Computed values

- V6WMo in Amm2: r2SCAN mean Bader charge (V) 0.37 e, mean Bader charge (W) -1.31 e, mean Bader charge (Mo) -0.92 e
- indium sesquitelluride (In2Te3) in Cm: r2SCAN+rVV10 energy of formation -0.38 eV/atom; vs lab value: In2Te3 (F-43m): formation enthalpy = -191.6 kJ/mol (298.15 K)
- RhGaSb in F-43m: r2SCAN volume 19.2 Å³/atom
- BaOs2F12 in P-1, 189Os Mössbauer spectrum: r2SCAN+rVV10 isomer shift against a source of ¹⁸⁹Ir (Os) 0.22 mm/s
- Na3AgCl6 in P21/c: r2SCAN+rVV10 mean Bader basin volume (Na) 9.4 Å³, mean Bader basin volume (Ag) 15.7 Å³, mean Bader basin volume (Cl) 31.6 Å³
- Tl2CdCoF6 in P2/m: r2SCAN+U net moment 0.00 μB/atom
- Y2NiPt in Amm2: r2SCAN bulk modulus 95 GPa
- CaGa4 in I4/mmm: r2SCAN density 5.34 g/cm³
- Sc4MgRhIr2 in R-3m: r2SCAN field gradient Vzz (Mg) -0.34 ×10²¹ V/m², field gradient's asymmetry (Mg) 0.00, quadrupole coupling size (Mg) 1.66 MHz, highest NQR line (Mg) 0.497 MHz, field gradient Vzz (Rh) 1.31 ×10²¹ V/m², field gradient's asymmetry (Rh) 0.00
- Ce6Si4S17 in P-1: r2SCAN energy above hull 4 meV/atom, cohesive energy 5.16 eV/atom, density 3.86 g/cm³; vs lab value: density = 3.934 g/cm³ (triclinic, calculated from X-ray cell)
- Y4ZnAl3 in Imm2: r2SCAN net moment 0.14 μB/atom
- Sr2VMoO6 in I4/mmm: r2SCAN+U volume 12.2 Å³/atom
- Y3Ni2Sn3 in Cmcm: r2SCAN energy of formation -0.74 eV/atom
- LaAgCdAs2 in P3m1: r2SCAN band centre from the valence band top (filled shells, Cd 4d) -9.07 eV, electrons per atom (filled shells, As 4s) 1.6, band centre from the valence band top (filled shells, As 4s) -10.81 eV, electrons per atom (filled shells, As 4p) 4.2, band centre from the valence band top (filled shells, As 4p) -2.55 eV
- C9H12CuN4O6 in P-1: r2SCAN+rVV10 field gradient Vzz (Cu) -13.1 ×10²¹ V/m², field gradient's asymmetry (Cu) 0.10, quadrupole coupling size (Cu) 69.5 MHz, highest NQR line (Cu) 34.8 MHz
- BaMg2InSn in P4/nmm: r2SCAN wavelength (dip in reflectance) 690 nm, reflectance (dip in reflectance) 40 %